| crystal | space group | case | theory | remark | result |
|---|---|---|---|---|---|
| AgNaSn₂F₆ | R3 | - | SevenNet-0 (machine-learned potential) | - | wavenumber of the lowest-lying optical phonon at the Brillouin zone centre (negative if imaginary) 57.72 cm-1 |
| Cs₃RbAuI₂Cl | Pm | - | HSE06 hybrid DFT | - | computed band gap 3.94 eV |
| ordered Hf₀.₅Ti₀.₅B₂ | Pmmm | - | HSE06 hybrid DFT | - | computed band gap 0.00 eV |
| ordered Ga₀.₅Al₀.₅P | P4̄m2 | [100], [001] shear strain component = +4.5% | r2SCAN meta-GGA | - | mean nearest-neighbor separation 2.344 Å; minimum first-shell coordination distance d_min of Ga 2.345 Å; distance from gallium to the furthest atom in its first coordination sphere 2.391 Å |
| Ga3BN3P | P3m1 | - | GGA-PBEsol | - | computed direct band gap 0.377 eV |
| Li3RhO4 | Cmmm | - | GGA-PBEsol | not the ground state | wavenumber of the lowest-lying optical phonon at the Brillouin zone centre (negative if imaginary) 130.0 cm-1 |
| Ca₄PBiBr₂ | P2/m | - | GGA-PBEsol | - | average volume per atom 29.0 Å³ per atom |
| PbVAsO₆ | P312 | - | HSE06 hybrid DFT | - | computed band gap 1.60 eV |
| potassium calcium triiodide | Cmcm | - | GGA-PBEsol | - | average volume per atom 38.9 Å³ per atom |
| PtIn2 | Fm-3m | +2.25% uniaxial strain along [110] | MACE-MPA-0 (machine-learned potential) | - | wavenumber of the lowest-lying optical phonon at the Brillouin zone centre (negative if imaginary) 118.6 cm-1 |
| Ba2TiGeO6 | Fm-3m | - | GGA-PBEsol | without LO-TO splitting | highest phonon wavenumber at q = 0 (without LO–TO splitting) 716 cm-1 |
| caesium tin bromide | I4/mcm | - | HSE06 hybrid DFT | - | ρ 4.104 g cm⁻³; mean nearest-neighbor separation 3.118 Å; lattice parameter along the a axis 8.206 Å; c-axis lattice parameter 11.81 Å; average distance from the Sn site to its 6 nearest neighbors 2.949 Å |
| K₂AuSb | Cmcm | - | PET-OMAD-S (machine-learned potential) | - | average volume per atom 32.6 Å³ per atom |
| CdSbP | C2 | uniaxial [100] strain of +1% | HSE06 hybrid DFT | - | wavenumber of the lowest-lying optical phonon at the Brillouin zone centre (negative if imaginary) 50.86 cm-1 |
| TaIrCuAl | F4̄3m | - | mBEEF | - | average volume per atom 14.2 Å³ per atom |
| Mg₆SeTe₅ | R3 | biaxial ε_∥ = +1%, (101̄0) plane | GGA-PBEsol | - | average volume per atom 32.3 Å³ per atom |